[rev-vdW-DF2] NbOBr2 (P-1), atomically thin sheet, 1 layer: mean electron effective mass = 0.68 electron masses
[TASK] Au2ZnAt4 (I-42m): mean electron effective mass = 0.12 electron masses
[PBEsol+D3(BJ)] Rb2SrSnTe4 (I-42m): mean electron effective mass = 0.40 electron masses
[SCAN+rVV10] LiFeCl4 (I-4): mean electron effective mass = 6.35 electron masses
[r²SCAN] FrK2Ag3Bi2 (R-3m): mean electron effective mass = 0.24 electron masses
[PBEsol] CsAcTe2 (R-3m): mean electron effective mass = 0.47 electron masses
[PBEsol] TaNbSbO7F (Amm2): mean electron effective mass = 0.32 electron masses
[PBEsol] Tl2MnBrCl5 (I4mm): mean electron effective mass = 0.66 electron masses
[r2SCAN+D3(BJ)-ATM] Ca2VO4 (Pbam) (remark: doubtful): mean electron effective mass = 4.41 electron masses
[r²SCAN] InAlPSb (Cm): mean electron effective mass = 0.25 electron masses
[PBEsol] Ca4SiGeO8 (Cmmm): mean electron effective mass = 0.47 electron masses
[PBEsol] Ca4PbO5 (I4): mean electron effective mass = 0.86 electron masses
[vdW-DF-cx] Cs2HfBr2Cl3I (Fmm2) (remark: doubtful): mean electron effective mass = 1.40 electron masses
[r²SCAN] InGeTe3 (P-31m), atomically thin sheet, 4 layers (remark: doubtful): mean electron effective mass = 0.46 electron masses
[HSE06] Zn2HfGeO6 (R3): mean electron effective mass = 0.34 electron masses
[r²SCAN] LaY3Lu2N6 (C2) (remark: doubtful): mean electron effective mass = 0.21 electron masses
[PBEsol] MgAl2Te4 (Ama2): mean electron effective mass = 0.19 electron masses
[TPSS] WMoSTe3 (P2_1/m) (remark: doubtful): mean electron effective mass = 0.63 electron masses
[r²SCAN] Bi2S2Se (Immm): mean electron effective mass = 0.18 electron masses
[r2SCAN+D3(BJ)] LaH2I (P-3m1): mean electron effective mass = 1.03 electron masses
[sX-LDA] Be6SeS5 (P31m): mean electron effective mass = 0.51 electron masses
[PBEsol] Ir4Sb4Te3S (R3) (remark: doubtful): mean electron effective mass = 0.40 electron masses
[r²SCAN] Ag2ZnTiSe4 (C2): mean electron effective mass = 0.79 electron masses
[r2SCAN+D3(BJ)] SbSeCl (R-3m), atomically thin sheet, 1 layer: mean electron effective mass = 0.21 electron masses